| Crystal | Space group | System | Theory | Remark | Result |
|---|---|---|---|---|---|
| ZrPtBa2O6 | Fm-3m | at 600 K | r2SCAN | - | median free path (heat carriers) 20 nm; median speed (heat carriers) 3.1 km/s; median lifetime (heat carriers) 5.3 ps |
| Ni9O10 | P-1 | at 300 K | r2SCAN+U | - | median free path (heat carriers) 59 nm; median speed (heat carriers) 3.7 km/s; median lifetime (heat carriers) 14 ps |
| Mg3BN3 (magnesium boron nitride) | P4/mmm | at 600 K | r2SCAN | - | frequency below which heat is carried in 100 nm grains (50%) 188 cm-1; frequency below which heat is carried in 100 nm grains (90%) 370 cm-1 |
| ScBi2YO6 | R3 | - | r2SCAN | - | elastic constant (C15) -8.2 GPa |
| orthorhombic perovskite sodium nickel fluoride | - | - | r2SCAN+U | - | rms displacement along one axis at 0 K (Na) 0.067 Å; rms displacement along one axis at 0 K (Ni) 0.040 Å; rms displacement along one axis at 0 K (F) 0.063 Å |
| YBiSe3 | P21/m | at 600 K | r2SCAN+rVV10 | - | median speed (heat carriers along the worst direction) 0.94 km/s; median lifetime (heat carriers along the worst direction) 20 ps |
| SnGa4Sb2Te | I-42m | n-type conduction | HSE06+SOC | - | Seebeck coefficient at 300 K (doping 1e+18 per cm³) -148 μV/K; Seebeck coefficient at 300 K (doping 1e+19 per cm³) -126 μV/K; Seebeck coefficient at 300 K (doping 1e+20 per cm³) -79 μV/K |
| Hg2P3Cl | C2/c | n-type conduction | HSE06+SOC | - | highest power factor over relaxation time (with a coefficient of at least 100 microvolt per K, 600 K) 13 ×10¹⁰ W/(m K² s); highest power factor over relaxation time (with a coefficient of at least 100 microvolt per K, 900 K) 27 ×10¹⁰ W/(m K² s) |
| AlGaZnS4 | I-4 | - | r2SCAN | signs depend on the cell's orientation | ions' part of the Pockels coefficient (r63) -0.32 pm/V; ions' part of the Pockels coefficient (r41) -0.28 pm/V; ions' part of the Pockels coefficient (r51) 0.05 pm/V; ions' part of the Pockels coefficient (r13) -0.02 pm/V |
| Ca2MnO4 (dicalcium manganate) | I4/mmm | - | r2SCAN+U and HSE06 | - | highest polar longitudinal frequency 868 cm-1 |
| CNAS (NbAl3Ca3Si2O14) | - | holes | HSE06+SOC | The holes are so heavy that they may hop rather than move in bands, which the calculation assumes | Seebeck coefficient at 300 K (doping 1e+18 per cm³) 747 μV/K; Seebeck coefficient at 300 K (doping 1e+19 per cm³) 549 μV/K; Seebeck coefficient at 300 K (doping 1e+20 per cm³) 354 μV/K; Seebeck coefficient at 300 K (doping 1e+21 per cm³) 175 μV/K |
| BaGa2O4 (barium gallate) | Cmc21 | holes | r2SCAN+SOC | The holes are so heavy that they may hop rather than move in bands, which the calculation assumes | Seebeck coefficient at 300 K (doping 1e+18 per cm³) 807 μV/K; Seebeck coefficient at 300 K (doping 1e+19 per cm³) 609 μV/K; Seebeck coefficient at 300 K (doping 1e+20 per cm³) 410 μV/K; Seebeck coefficient at 300 K (doping 1e+21 per cm³) 208 μV/K |